{"compound": "Sc₅NiPd₄", "space_group": "P4/mmm, tetragonal", "system": "(001) surface plane, outermost layer Pd, subsurface Sc, Pd, Sc, Pd, Sc and Ni and, on the other side, outermost layer Sc, subsurface Pd, Sc and Ni", "method": "r2SCAN", "mean surface energy [J/m²]": 1.73, "mean tensile surface stress averaged over directions [N/m]": 0.9}
{"compound": "ScₓTi₁₋ₓTe (x = 0.75)", "space_group": "P6₃/mmc, hexagonal", "system": "random-alloy phase", "method": "r2SCAN+rVV10", "mean nearest neighbour distances (Sc–Te) [Å]": 2.93, "mean nearest neighbour distances (Ti–Te) [Å]": 2.90}
{"compound": "Ca₅MgTe₆", "space_group": "C2/m, monoclinic", "system": "antisite magnesium on the calcium sublattice, 4h position, fractional coordinates 0, 0.17, 0.5, optimal growth conditions for forming this defect", "method": "r2SCAN+rVV10 with HSE06 band edges", "formation energy with Fermi level at valence band top (charge 0) [eV]": 0.15}
{"compound": "alpha-Al₂O₃", "system": "chlorine–vacancy complex (Cl_O–V_Al)", "method": "HSE06", "remark": "Cl_O–v_Al(+3) can rearrange into a lower defect; Cl_O–v_Al can rearrange into a lower defect; another spin is within 0.1 eV", "net spin moment (charge +3) [μB]": 1}
{"compound": "P-Cu₂MoS₄", "system": "thulium-for-copper substitution", "method": "DD-RSH-CAM", "remark": "further charges may be stable; 4f levels left out", "transition level above valence band (+2/+1) [eV]": 0.74, "transition level below conduction band (+2/+1) [eV]": 1.52, "transition level above valence band (+1/0) [eV]": 1.65, "transition level below conduction band (+1/0) [eV]": 0.62}
{"compound": "MgHfRhIn", "space_group": "P4mm, tetragonal", "system": "(100) surface plane, outermost layer RhIn, subsurface MgHf", "method": "r2SCAN", "work function [eV]": 4.13}
{"compound": "orthorhombic W₂C", "system": "Si at infinite dilution", "method": "r2SCAN", "remark": "it replaces W", "heat of solution at saturation [eV]": 2.66, "change of volume [Å³ per solute atom]": -2.5}
{"compound": "BiScSe3", "space_group": "P21/m", "system": "(10-2) surface, ending in Se over Se and Sc", "method": "r2SCAN+rVV10", "theoretical gap at face [eV]": 0.85}
{"compound": "K2CdO2", "space_group": "Pbcn", "system": "N on O's site", "method": "r2SCAN with HSE06 band edges", "unpaired electrons (charge +1)": 2, "unpaired electrons (charge 0)": 1, "unpaired electrons (charge -1)": 0.00}
{"compound": "(GdₓLa₁₋ₓ)₂CuO₄ (x = 0.625)", "space_group": "I4/mmm, tetragonal", "system": "random-alloy phase", "method": "HSE06", "theoretical band gap [eV]": 2.40}
{"compound": "ScSiSe₃", "space_group": "R3̄, rhombohedral", "system": "arsenic-for-selenium substitution, under the most favorable growth conditions for the defect", "method": "r2SCAN+rVV10 with HSE06 band edges", "formation energy with Fermi level at valence band top (charge +1) [eV]": 1.01, "formation energy with Fermi level at valence band top (charge 0) [eV]": 1.60, "formation energy with Fermi level at valence band top (charge -1) [eV]": 2.67}
{"compound": "V₄MoFe", "space_group": "P4/mmm, tetragonal", "system": "(001) surface plane, outermost layer V, subsurface V and Fe", "method": "r2SCAN", "work function [eV]": 3.38}